DD-RSH-CAM gives V_{N} in 3C-AlN a (0/−) level relative to the valence band maximum of 5.37 eV and a (0/−) level's depth below the conduction band minimum of 0.20 eV.
r2SCAN with HSE06 band edges gives H_{i} in CoPSe [Pbca] a (+/0) level relative to the valence band maximum of 1.43 eV and a (+/0) level's depth below the conduction band minimum of 0.04 eV.
r2SCAN+rVV10 with HSE06 band edges predicts that Mg_{Al} in AgAlTeSe [I2_12_12_1] has a (0/−) level relative to the valence band maximum of 0.10 eV and a (0/−) level's depth below the conduction band minimum of 1.97 eV.
DD-RSH-CAM predicts that H_{i} in chalcopyrite MgSiP2 has a (+/−) level relative to the valence band maximum of 1.73 eV and a (+/−) level's depth below the conduction band minimum of 0.45 eV.
r2SCAN with HSE06 band edges gives La on Sr's site in Sr6TiO8 [Fm-3m] (remark: further charges may be stable; Its formation energy is below zero at every Fermi level, so either the crystal takes up this defect in bulk, or a competing phase that would limit it isn't listed) a (+/0) level relative to the valence band maximum of 3.63 eV and a (+/0) level's depth below the conduction band minimum of 1.12 eV.
DFT-HSE06 gives Cl_{O} in BaZn(CO3)F2 [P6_3/m] (remark: further charges may be stable) a (+/−) level relative to the valence band maximum of 4.73 eV and a (+/−) level's depth below the conduction band minimum of 2.42 eV.
DFT-HSE06 gives interstitial Zr in 1T-ZrS2 [P-3m1] (remark: further charges may be stable) a (2+/+) level relative to the valence band maximum of 1.63 eV, a (2+/+) level's depth below the conduction band minimum of 0.08 eV, a (+/0) level relative to the valence band maximum of 1.69 eV and a (+/0) level's depth below the conduction band minimum of 0.02 eV.
DFT-HSE06 gives N_{O}-Y_{Ge} in α-quartz GeO2 [P3_121] (remark: N_O–Y_Ge can rearrange into a lower defect; the host may rearrange around N_O–Y_Ge(+1); the host may rearrange around N_O–Y_Ge(+2)) a (2+/+) level relative to the valence band maximum of 1.80 eV and a (2+/+) level's depth below the conduction band minimum of 3.67 eV.
r2SCAN with HSE06 band edges gives interstitial O in MgSeO3 [Pnma] a (−/2−) level relative to the valence band maximum of 3.60 eV and a (−/2−) level's depth below the conduction band minimum of 2.02 eV.
DD-RSH-CAM gives Te vacancy in trigonal Te [P3121] a (0/−) level relative to the valence band maximum of 0.04 eV, a (0/−) level's depth below the conduction band minimum of 0.41 eV, a (−/2−) level relative to the valence band maximum of 0.23 eV and a (−/2−) level's depth below the conduction band minimum of 0.22 eV.
DFT-r2SCAN gives As_{Si}-Sc_{Si} in 4H-SiC [P6_3mc] a (+/0) level relative to the valence band maximum of -0.04 eV.
DFT-HSE06 predicts that Mg_{Na} in NaRhZrO4 [Imma] has a (+/0) level relative to the valence band maximum of 1.93 eV and a (+/0) level's depth below the conduction band minimum of 1.15 eV.
r2SCAN with HSE06 band edges predicts that Ba_{Ca} in Ba2CaWO6 [I4/m] has a (2+/+) level relative to the valence band maximum of 1.04 eV, a (2+/+) level's depth below the conduction band minimum of 3.28 eV, a (+/0) level relative to the valence band maximum of 1.22 eV and a (+/0) level's depth below the conduction band minimum of 3.11 eV.
DD-RSH-CAM predicts that K_{i} in Ge has a (+/0) level relative to the valence band maximum of 0.69 eV and a (+/0) level's depth below the conduction band minimum of 0.00 eV.
DFT-HSE06 predicts that F_{Se} in rhombohedral AgBiSe2 [R-3m] has a (+/0) level relative to the valence band maximum of 0.72 eV and a (+/0) level's depth below the conduction band minimum of 0.00 eV.
DFT-HSE06 predicts that K_{i} in KNaS [Pnma] has a (+/0) level relative to the valence band maximum of 3.54 eV and a (+/0) level's depth below the conduction band minimum of 0.07 eV.
DD-RSH-CAM gives Sc_{i} in SrSc2S4 [Pnma] (remark: further charges may be stable) a (3+/2+) level relative to the valence band maximum of 1.79 eV, a (3+/2+) level's depth below the conduction band minimum of 0.97 eV, a (2+/+) level relative to the valence band maximum of 2.53 eV and a (2+/+) level's depth below the conduction band minimum of 0.23 eV.
DD-RSH-CAM gives Ag_{In} in delafossite AgInO2 a (+/0) level relative to the valence band maximum of 0.10 eV, a (+/0) level's depth below the conduction band minimum of 2.26 eV, a (0/−) level relative to the valence band maximum of 1.51 eV and a (0/−) level's depth below the conduction band minimum of 0.85 eV.
r2SCAN with HSE06 band edges predicts that V_{O} in Ba2InO3F [P4/nmm] (Wyckoff position 4f (0.75, 0.25, 0.26)) (remark: further charges may be stable) has a (2+/+) level relative to the valence band maximum of 1.85 eV, a (2+/+) level's depth below the conduction band minimum of 1.77 eV, a (+/0) level relative to the valence band maximum of 2.06 eV and a (+/0) level's depth below the conduction band minimum of 1.57 eV.
r2SCAN with HSE06 band edges predicts that interstitial Zn in 8H-ZnS [P63mc] (remark: further charges may be stable) has a (2+/+) level relative to the valence band maximum of 2.28 eV, a (2+/+) level's depth below the conduction band minimum of 1.11 eV, a (+/0) level relative to the valence band maximum of 2.38 eV and a (+/0) level's depth below the conduction band minimum of 1.01 eV.
DFT-HSE06 predicts that O_{N} in C20H44Li2N4 [P-1] (2i position, fractional coordinates 0.11, 0.59, 0.21) has a (+/0) level relative to the valence band maximum of 1.68 eV, a (+/0) level's depth below the conduction band minimum of 2.65 eV, a (0/−) level relative to the valence band maximum of 2.79 eV and a (0/−) level's depth below the conduction band minimum of 1.55 eV.
r2SCAN+rVV10 with HSE06 band edges predicts that Te_{i} in ordered Cd0.875Zn0.125Te [F-43m] has a (+/0) level relative to the valence band maximum of 0.31 eV and a (+/0) level's depth below the conduction band minimum of 1.29 eV.
PBE0 predicts that Al on Hf's site next to Sr on Hf's site in HfZrO4 [Pc] (an ordered alloy) (remark: the host may rearrange around Al_Hf–Sr_Hf(0); the host may rearrange around Al_Hf–Sr_Hf(-1)) has a (0/−) level relative to the valence band maximum of 1.15 eV.
r2SCAN with HSE06 band edges gives Si on N's site in La(CN2)Cl [P21/m] (site 2e at 0.57 0.25 0.84) a (0/−) level relative to the valence band maximum of 2.59 eV and a (0/−) level's depth below the conduction band minimum of 2.07 eV.